Computed values

hexagonal YOs intermetallic (P63/mmc) / PBEsol / E_form: -0.11 eV/atom
monoclinic Ag3In3Te5Se (Cm) / PBEsol / E_form: -0.19 eV/atom
Sr2PtAuN (P4/mmm) / LDA / E_form: -0.82 eV/atom
tetragonal Sr2Mn3As2O2 (I-4m2) / SOGGA / E_form: -1.31 eV/atom